Calculated properties

DFT-PBEsol predicts that Cu on Si's site in CoSi2 (Fm-3m) (remark: not checked against measurements) has a formation energy relative to the most stable Cu site in the extreme Co-rich limit, where a native defect has zero formation energy of 0.97 eV, a formation energy relative to the most stable Cu site in the extreme Si-rich limit, where a native defect has zero formation energy of 2.25 eV and an E<sub>f</sub> − E<sub>f</sub>,min for Cu sites at mid-range chemical potentials of 1.61 eV.
RPBE gives Al-site Cu in Ru<sub>2</sub>Al<sub>3</sub> (I4/mmm, tetragonal) (Wyckoff position 4e (Al)) (remark: not checked against measurements) a formation energy relative to the most stable Cu site in the extreme Ru-rich limit, where a native defect has zero formation energy of 0.00 eV, a formation energy relative to the most stable Cu site in the extreme Al-rich limit, where a native defect has zero formation energy of 1.90 eV and an E<sub>f</sub> − E<sub>f</sub>,min for Cu sites at mid-range chemical potentials of 0.17 eV.
DFT (r2SCAN) predicts that Sc-site Cu in Al<sub>3</sub>Sc (Pm-3m, cubic) (remark: not checked against measurements) has a formation energy relative to the most stable Cu site in the extreme Al-rich limit, where a native defect has zero formation energy of 0.06 eV, a formation energy relative to the most stable Cu site in the extreme Sc-rich limit, where a native defect has zero formation energy of 3.52 eV and an E<sub>f</sub> − E<sub>f</sub>,min for Cu sites at mid-range chemical potentials of 1.79 eV.
DFT-PBEsol predicts that Si-site Cu in RuSi (Pm-3m, cubic) (remark: not checked against measurements) has a formation energy relative to the most stable Cu site in the extreme Ru-rich limit, where a native defect has zero formation energy of 0.00 eV, a formation energy relative to the most stable Cu site in the extreme Si-rich limit, where a native defect has zero formation energy of 1.21 eV and an E<sub>f</sub> − E<sub>f</sub>,min for Cu sites at mid-range chemical potentials of 0.00 eV.
DFT (r2SCAN) gives Ti-site Cu in Al<sub>3</sub>Ti (I4/mmm, tetragonal) (Al3Ti-type structure) (remark: not checked against measurements) a formation energy relative to the most stable Cu site in the extreme Al-rich limit, where a native defect has zero formation energy of 0.00 eV, a formation energy relative to the most stable Cu site in the extreme Ti-rich limit, where a native defect has zero formation energy of 1.58 eV and an E<sub>f</sub> − E<sub>f</sub>,min for Cu sites at mid-range chemical potentials of 0.25 eV.
RPBE gives Nb-site Cu in NbSi<sub>2</sub> (P6<sub>2</sub>22, hexagonal) (remark: not checked against measurements) a formation energy relative to the most stable Cu site in the extreme Nb-rich limit, where a native defect has zero formation energy of 4.04 eV, a formation energy relative to the most stable Cu site in the extreme Si-rich limit, where a native defect has zero formation energy of 0.00 eV and an E<sub>f</sub> − E<sub>f</sub>,min for Cu sites at mid-range chemical potentials of 0.89 eV.
DFT-PBEsol predicts that Si-site Cu in Mo<sub>3</sub>Si (Pm-3n, cubic) (remark: not checked against measurements) has a formation energy relative to the most stable Cu site in the extreme Mo-rich limit, where a native defect has zero formation energy of 0.00 eV, a formation energy relative to the most stable Cu site in the extreme Si-rich limit, where a native defect has zero formation energy of 0.82 eV and an E<sub>f</sub> − E<sub>f</sub>,min for Cu sites at mid-range chemical potentials of 0.00 eV.
DFT-PBEsol predicts that Al-site Cu in Mo<sub>3</sub>Al (Pm-3n, cubic) (remark: not checked against measurements) has a formation energy relative to the most stable Cu site in the extreme Mo-rich limit, where a native defect has zero formation energy of 0.00 eV, a formation energy relative to the most stable Cu site in the extreme Al-rich limit, where a native defect has zero formation energy of 0.42 eV and an E<sub>f</sub> − E<sub>f</sub>,min for Cu sites at mid-range chemical potentials of 0.00 eV.
DFT-PBEsol gives Si-site Cu in ZrSi<sub>2</sub> (Cmcm, orthorhombic) (4c Si position, closest atom Si at 2.60 Å) (remark: not checked against measurements) a formation energy relative to the most stable Cu site in the extreme Zr-rich limit, where a native defect has zero formation energy of 0.00 eV, a formation energy relative to the most stable Cu site in the extreme Si-rich limit, where a native defect has zero formation energy of 0.80 eV and an E<sub>f</sub> − E<sub>f</sub>,min for Cu sites at mid-range chemical potentials of 0.00 eV.
DFT-PBEsol predicts that W-site Cu in WSi<sub>2</sub> (I4/mmm, tetragonal) (remark: not checked against measurements) has a formation energy relative to the most stable Cu site in the extreme W-rich limit, where a native defect has zero formation energy of 5.59 eV, a formation energy relative to the most stable Cu site in the extreme Si-rich limit, where a native defect has zero formation energy of 0.00 eV and an E<sub>f</sub> − E<sub>f</sub>,min for Cu sites at mid-range chemical potentials of 1.65 eV.
DFT (r2SCAN) gives Cu on Ni's site in NiSi2 (Fm-3m) (remark: not checked against measurements; the real crystal may never be dilute in its defects) a formation energy relative to the most stable Cu site in the extreme Ni-rich limit, where a native defect has zero formation energy of 1.70 eV, a formation energy relative to the most stable Cu site in the extreme Si-rich limit, where a native defect has zero formation energy of 0.00 eV and an E<sub>f</sub> − E<sub>f</sub>,min for Cu sites at mid-range chemical potentials of 0.57 eV.
DFT (r2SCAN) predicts that Al-site Cu in NiAl (Pm-3m, cubic) (remark: not checked against measurements) has a formation energy relative to the most stable Cu site in the extreme Ni-rich limit, where a native defect has zero formation energy of 0.00 eV, a formation energy relative to the most stable Cu site in the extreme Al-rich limit, where a native defect has zero formation energy of 1.27 eV and an E<sub>f</sub> − E<sub>f</sub>,min for Cu sites at mid-range chemical potentials of 0.24 eV.